Calculated properties

Formula, Case, Theory, Remark, Result
OH-terminated monoclinic HfO2(-111) (2.3 terminal and 2.3 bridging OH nm⁻²), "reaction [C6H6N]* + HfCl4 → Cl* + [C6H6N]HfCl3 at a full inhibitor layer of aniline (bound by aniline + OH* → C6H6N* + H2O; 4.6 per nm²), 1.31 nm² periodic slab model", optB88-vdW//r2SCAN+rVV10, not checked against measurements; a higher saddle may lie on the way; an unconfirmed saddle, transition-state energy (relative to the separated reactants) 2.50 eV; activation barrier (from the adsorbed state) 2.96 eV
(101)-oriented α-cristobalite SiO2 with surface Si–H species at an areal density of 4.9 nm⁻², "reaction Si-H* + Ru(PhEt)(Et-chd) → Si-Ru(Et-chd)(PhEt·H)* (Ru(PhEt)(Et-chd) = (1-ethyl-1,4-cyclohexadiene)(ethylbenzene)ruthenium), 1.63 nm² supercell, gas pressure 10 Pa", transition-state theory on rev-vdW-DF2//r2SCAN+rVV10, "this method missed its lab check on sticking probabilities; a lower path may exist; the path runs on past a lower product; the product can fall back, so it assumes a further step that takes 1 s; with estimated vibrations", "log10 of the net rate per site in s⁻¹, ignoring competing reactions (150 °C) -21.5; log10 of the net rate per site in s⁻¹, ignoring competing reactions (250 °C) -20.0; log10 of the net rate per site in s⁻¹, ignoring competing reactions (350 °C) -18.9; log10 of the net rate per site in s⁻¹, ignoring competing reactions (450 °C) -18.2"
clean Ru(10-10), "MoF6 adsorbed, 0.92 nm² periodic slab model", optB88-vdW//r2SCAN+rVV10, not checked against measurements; its electronic state is in doubt; r2SCAN+rVV10's magnetism here may be an artefact, molecular adsorption energy (negative if bound) -2.82 eV
pristine TiN(100), "bis(ethylcyclopentadienyl)ruthenium adsorbed on a full inhibitor layer of butylsilane (bound by SiH3(nBu) → SiC4H11* + ½ H2; 5.6 per nm²), less one molecule per cell,, 1.78 nm² supercell, gas pressure 10 Pa", transition-state theory on optB88-vdW//r2SCAN+rVV10, not checked against measurements; with estimated vibrations, "log10 of the equilibrium fractional coverage by the intact molecule, ignoring reactions (250 °C) -7.1"